First-principles data

aqueous cleavage of the Si-N bond of Si(NH2)2(OH)-NHSiH3 (a cluster model of silicon nitride) by NH2OH attacking through its O, 3 added explicit waters, c(etchant) = 1 mol/L, along the associative path | PBE0-D3(BJ)/SMD//B3LYP-D4 (remark: this method missed its lab check) | Gibbs energy of the third intermediate relative to the separated reactants (adduct, 25 °C): 43.6 kJ/mol
aqueous-phase silicon–nitrogen bond hydrolysis assisted by NH3 in silicon nitride modeled as the Si(NH2)F2-NHSiH3 cluster, 3 added explicit waters, c(etchant) = 1 mol/L, along the associative path | LC-ωPBE-D3(BJ)/SMD//B3LYP-D4 (remark: this method missed its lab check) | Gibbs energy of the third intermediate relative to the separated reactants (adduct, 25 °C): -4.2 kJ/mol | Gibbs energy of the fourth intermediate relative to the separated reactants (adduct, 25 °C): -8.7 kJ/mol | Gibbs energy of the fifth intermediate relative to the separated reactants (adduct, 25 °C): -34.9 kJ/mol | Gibbs energy of the sixth transition state relative to the separated reactants (Si-N breaks, 25 °C): -13.9 kJ/mol | Gibbs energy of the product complex relative to the separated reactants (25 °C): -47.5 kJ/mol
scission of the Si-N bond of SiF3-N(SiH3)2 (a Si3N4 model cluster) by HF2⁻ in aqueous solution, 2 added explicit waters, c(etchant) = 1 mol/L, along the associative path | DLPNO-CCSD(T)/CBS//B3LYP-D4 plus ωB97M-V/SMD solvation (remark: this method missed its lab check) | Gibbs energy of the third intermediate relative to the separated reactants (adduct, 25 °C): -61.2 kJ/mol | Gibbs energy of the fourth transition state relative to the separated reactants (Si-N breaks, 25 °C): -54.3 kJ/mol | Gibbs energy of the product complex relative to the separated reactants (25 °C): -71.7 kJ/mol
aqueous-phase scission of the silicon–oxygen bond in Si(OH)F2-OSiH3 (a molecular model for SiO2) by HF, 1 further explicit water, etchant at 1 mol/L, associative path | DLPNO-CCSD(T)/CBS//B3LYP-D4 plus ωB97M-V/SMD solvation (remark: this method missed its lab check) | Gibbs energy of the third intermediate relative to the separated reactants (adduct, 25 °C): 31.6 kJ/mol | Gibbs energy of the product complex relative to the separated reactants (25 °C): 21.8 kJ/mol
the aqueous cleavage of the Si-N bond of Si(OSiH3)2(NH2)-NHSiH3 (a cluster model of silicon oxynitride) by HF with HCl, 3 further explicit waters, etchant at 1 mol/L, its parts already together, associative path | ωB97M-V/C-PCM//B3LYP-D4 (remark: this method missed its lab check) | Gibbs energy of the third intermediate relative to the separated reactants (adduct, 25 °C): -80.1 kJ/mol | Gibbs energy of the fourth transition state relative to the separated reactants (Si-N breaks, 25 °C): -50.4 kJ/mol | Gibbs energy of the product complex relative to the separated reactants (25 °C): -105.7 kJ/mol
the aqueous cleavage of the Si-O bond of Si(NH2)3-OSiH3 (a cluster model of silicon oxynitride) by HF2⁻ with NH4⁺, 3 further explicit waters, etchant at 1 mol/L, its parts already together, associative path | ωB97M-V/C-PCM//B3LYP-D4 (remark: this method missed its lab check) | Gibbs energy of the third intermediate relative to the separated reactants (adduct, 25 °C): -28.5 kJ/mol | Gibbs energy of the fourth transition state relative to the separated reactants (Si-O breaks and H transfer, 25 °C): 22.6 kJ/mol | Gibbs energy of the product complex relative to the separated reactants (25 °C): -23.5 kJ/mol
H3PO4-aided aqueous reaction of water with the SiO2 model cluster Si(OH)3-OSiH3 that breaks the Si–O bond, 3 added explicit waters, c(etchant) = 1 mol/L, along the associative path | ωB97M-V/C-PCM//B3LYP-D4 (remark: this method missed its lab check) | Gibbs energy of the third intermediate relative to the separated reactants (adduct, 25 °C): 65.1 kJ/mol
aqueous cleavage of the Si-O bond of SiF3-OAl(OH)3⁻ (a cluster model of a silicate of Al) by water (helped by H3PO4), 3 added explicit waters, c(etchant) = 1 mol/L, along the associative path | ωB97M-V/C-PCM//B3LYP-D4 (remark: this method missed its lab check; includes the metal's uptake of water; the metal may hold too few waters; forms with a further bridge, which can be much lower, were left out) | Gibbs energy of the third intermediate relative to the separated reactants (adduct, 25 °C): 1.5 kJ/mol | Gibbs energy of the fourth intermediate relative to the separated reactants (adduct, 25 °C): 10.1 kJ/mol | Gibbs energy of the product complex relative to the separated reactants (25 °C): 4.0 kJ/mol
neutral Si–O bond hydrolysis in Si(OH)F2–OSiH3 (SiO2 cluster model) in water, pure water, 4 explicit water molecules added, via the associative pathway | DLPNO-CCSD(T)/CBS//B3LYP-D4 plus ωB97M-V/SMD solvation (remark: this method missed its lab check) | Gibbs energy of the third intermediate relative to the separated reactants (adduct, 25 °C): 50.6 kJ/mol | Gibbs energy of the product complex relative to the separated reactants (25 °C): 26.6 kJ/mol
scission by HF(aq) with H3PO4(aq) of the Si–N bond in the Si(NHSiH3)(NH2)2-NHSiH3 cluster model of SiN_x, microsolvated by 3 additional H2O, c(preassociated etchant) = 1 mol/L, associative path | r²SCAN-D4/SMD//B3LYP-D4 (remark: this method missed its lab check) | Gibbs energy of the third intermediate relative to the separated reactants (adduct, 25 °C): -91.4 kJ/mol | Gibbs energy of the fourth transition state relative to the separated reactants (Si-N breaks, 25 °C): -71.6 kJ/mol | Gibbs energy of the product complex relative to the separated reactants (25 °C): -117.0 kJ/mol
reaction in which H2O2 keeps its own O–O bond while splitting the In–O bond of In(OH)2(H2O)–OSi(OH)3 (a cluster model of indium silicate) in water, plus 3 explicit H2O, etchant conc. 1 M, route beginning with attachment of the incoming group to the metal | ωB97M-V/SMD//B3LYP-D4 (remark: this method missed its lab check; includes the metal's uptake of water; the metal may hold too few waters; forms with a further bridge, which can be much lower, were left out) | Gibbs energy of the third intermediate relative to the separated reactants (with the bond whole and a new group other than water on the metal, 25 °C): -7.0 kJ/mol | Gibbs energy of the product complex relative to the separated reactants (25 °C): -13.5 kJ/mol
Si nitride Si-N scission by HF (SiF3-N(SiH3)2 cluster, aqueous phase), 1 further explicit water, etchant at 1 mol/L, associative path | r²SCAN-D4/SMD//B3LYP-D4 (remark: this method missed its lab check) | Gibbs energy of the third intermediate relative to the separated reactants (adduct, 25 °C): -16.4 kJ/mol | Gibbs energy of the product complex relative to the separated reactants (25 °C): -36.6 kJ/mol